DFT results

Crystal  Symmetry  Theory  Result
triclinic C12H10N2O3  P-1, No. 2  r2SCAN+rVV10  electrons per atom (filled shells, N 2p) 2.7; band centre from the valence band top (filled shells, N 2p) -5.23 eV
rhombohedral SrCa2V2O8  R-3, No. 148  r2SCAN  mean Bader charge (Sr) 1.68 e; mean Bader charge (Ca) 1.64 e; mean Bader charge (V) 2.23 e; mean Bader charge (O) -1.18 e
cubic Cs2TlAsF6  Fm-3m, No. 225  r2SCAN  nearest neighbours (As–F) 2.05 Å; nearest neighbours (Tl–F) 2.65 Å; nearest neighbours (Cs–F) 3.34 Å
orthorhombic Y3GaTe2  Immm, No. 71  r2SCAN+rVV10  plasma frequency 2.18 eV; rms Fermi velocity 4.53 ×10⁵ m/s; resistivity times mean free path 50.3 ×10⁻¹⁶ Ω m²; lowest plasma frequency 1.70 eV; highest plasma frequency 2.47 eV; resistivity times mean free path along best axis 39.7 ×10⁻¹⁶ Ω m²
Cs2UTe3O12  R-3m  r2SCAN  electrons per atom (filled shells, Cs 5p) 6.0; band centre from the Fermi level (filled shells, Cs 5p) -8.51 eV; electrons per atom (filled shells, U 6d) 1.5; band centre from the Fermi level (filled shells, U 6d) -5.47 eV; electrons per atom (filled shells, U 5f) 2.6; band centre from the Fermi level (filled shells, U 5f) -2.36 eV
hexagonal Zr5Ge3O  P6_3/mcm, No. 193  r2SCAN  interband ε2 (3 eV) 16; interband ε2 (5 eV) 13
triclinic Hg2(H4TeO6)(H6TeO6)·2H2O  P-1, No. 2  r2SCAN+rVV10  gap slope with pressure -22.2 meV/GPa; computed gap slope with log volume 0.43 eV; computed least direct gap slope with log volume 0.05 eV; hydrostatic bulk modulus 19.2 GPa
hexagonal Cs3ReF8  P6_3mc, No. 186  r2SCAN  quadrupole coupling size (Re) 634 MHz; highest NQR line (Re) 190 MHz
monoclinic CrVSe4  P2/m, No. 10  r2SCAN+rVV10  volume 20.5 Å³/atom
monoclinic Cs2CeHo2S6  C2/m, No. 12  r2SCAN+rVV10  nearest neighbours (Ce–S) 2.73 Å; nearest neighbours (Ho–S) 2.73 Å; nearest neighbours (Cs–S) 3.49 Å
tetragonal Ag2Zn5Ga  I4mm, No. 107  r2SCAN  mean Bader charge (Ag) -0.29 e; mean Bader charge (Zn) 0.15 e; mean Bader charge (Ga) -0.15 e
orthorhombic Cu2ZnO3  Pmmn, No. 59  r2SCAN+U  field gradient Vzz (Cu) -9.45 ×10²¹ V/m²; field gradient's asymmetry (Cu) 0.08; quadrupole coupling size (Cu) 50.2 MHz; highest NQR line (Cu) 25.2 MHz; field gradient Vzz (Zn) -4.49 ×10²¹ V/m²; field gradient's asymmetry (Zn) 0.06